amorphous In-Ga-Zn oxide (In:Ga:Zn = 3:1:2), O atom (bonded to 3 In and 1 Zn at 1.88 to 2.28 Å), defect-free, quenched sample 6 | HSE06 on r²SCAN geometries (remark: such values missed their lab check; a learned potential made the glass) | quadrupole coupling C_Q of ¹⁷O -3.06 MHz
amorphous indium gallium zinc oxide with an atomic ratio of In:Ga:Zn = 5:1:3, O atom (bonded to 4 In at 2.11 to 2.32 Å), no defects, quench #4 | DFT-r2SCAN (remark: such values missed their lab check; a learned potential made the glass) | quadrupole coupling C_Q of ¹⁷O 3.18 MHz | field-gradient asymmetry η 0.58
amorphous ternary oxide containing indium and zinc in a mole ratio of 5 to 1, O atom (bonded to 3 In and 1 Zn; 2.61 Å from the defect) at interstitial H (charge -1; as H on metal; nearest metals In at 1.9 Å, In at 1.9 Å, In at 2.1 Å, In at 3.0 Å and In at 3.2 Å) | DFT-r2SCAN (remark: such values missed their lab check; a learned potential made the glass; usually not the lowest form at this charge) | quadrupole coupling C_Q of ¹⁷O -1.52 MHz | field-gradient asymmetry η 0.31
amorphous indium gallium zinc oxide with an atomic ratio of In:Ga:Zn = 1:1:4, O atom (bonded to 1 In, 1 Ga and 1 Zn; 3.58 Å from the defect) at an O vacancy (charge +2; the missing O was bonded to 1 In, 1 Ga and 1 Zn; nearest metals Ga at 1.9 Å, In at 2.1 Å, Zn at 2.3 Å, Zn at 3.2 Å and Zn at 3.3 Å) | DFT-r2SCAN (remark: such values missed their lab check; a learned potential made the glass; includes a lasting rearrangement of the glass; the sign means little, as η is near 1) | quadrupole coupling C_Q of ¹⁷O -2.91 MHz | field-gradient asymmetry η 0.90